Simulation summary

Crystal  Space group  Method  Hyperbolic window width [eV]  Interband ε$_2$ averaged over 800–2500 nm
SrZn3Al2  Cmcm  r2SCAN  0.00  43
monoclinic Mg$_2$CuGa$_6$  C2/m, #12  r2SCAN  0.00  68
InSn2GeTe4  P2/m  r²SCAN+rVV10  0.00  42
orthorhombic Zn$_3$Ga$_2$Al$_3$  Cmcm, #63  r2SCAN  0.00  83
monoclinic CuGaAl$_4$  C2/m, #12  r2SCAN  0.00  70
Ca2MgNi4Ge3  P-4m2  r2SCAN  0.00  32
La3Bi2Te  Immm  r²SCAN+rVV10  0.00  0.98
orthorhombic Ca$_2$YAgAu$_2$In$_3$  Amm2, #38  r2SCAN  0.00  33